Task: estimate the SevenNet-0 (machine-learned potential) result for KRb₃Br₄F₄ (Amm2, no. 38).
Answer: ω_max(Γ) of the simulation cell 300.1 1/cm and KBrF–RbBrF mixing energy (I4/mmm endmembers as reference) 2.772 meV/atom

Q: What does AK13 give for RuLiF₆ (R3̄, no. 148)?
A: The net magnetization is 0.4 μ_B/atom.